First-principles data

Calculations on Y2Cu2O5 (C2/m) with DFT-r2SCAN yield a closest Cu–O contact distance of 1.88 Å and a closest Y–O contact distance of 2.26 Å.

With r2SCAN+rVV10, we obtain for K2Cr2AsSe6 (C2/m) a b-axis hole effective mass of 0.65 m_e, a m*$_h$,a of 0.72 m_e and a m$_h$* (⊥ ab plane) of 8.9 m_e.

With r2SCAN+rVV10, we obtain for Ba$_3$Ag$_2$ (I4/mmm, tetragonal) a mean Ba Bader volume of 37.4 Å3 and a mean Ag Bader volume of 40.4 Å3.

Calculations on Y3BBi (Pm-3m) with r2SCAN+rVV10 yield an interband imaginary permittivity ε″ at 3 eV of 16 and an interband imaginary permittivity ε″ at 5 eV of 6.1.

Calculations on 237Np Mössbauer spectroscopy of K$_4$LaNp$_3$O$_{12}$ (C2/m, monoclinic) with DFT-r2SCAN yield a mean isomer shift δ with respect to NpAl$_2$ of -52 mm/s.

Calculations on Mg$_3$Ag$_2$Ga$_3$ (Cmcm, orthorhombic) with DFT-r2SCAN yield a real part of the dielectric function at 633 nm of -11 and an imaginary relative permittivity (2nk) at 633 nm of 22.

With r2SCAN+rVV10, we obtain for KAuS2 (P4/mbm) an in-plane (ab) hole effective mass of 1.8 m_e and a hole effective mass along c of 2.8 m_e.

With DFT-HSE06, we obtain for Rb2PtBr4 (I4/mmm) a calculated minimum direct energy gap of 3.06 eV, a calculated band gap with SOC of 2.83 eV and a calculated minimum direct band gap with spin-orbit coupling of 2.85 eV.